Calculated properties

In experiments on NiPt (disordered, Fm-3m), the saturation moment per atom is 0.25 μB (disordered, vibrating sample magnetometer). According to PW91, NiPt (R-3m, rhombohedral) has a magnetic moment of 0.50 μB/atom.
At the PBE level, rutile VO2 (P42/mnm) shows a magnetic moment of 0.33 μB/atom.
At the r2SCAN level, ZrVN2 (P4/mmm) (remark: doubtful) shows a magnetic moment of 0.51 μB/atom.
At the LDA level, VSeTe (P-3m1) (P-3m1 order with 10% unlike pairs) shows a magnetic moment of 0.20 μB/atom.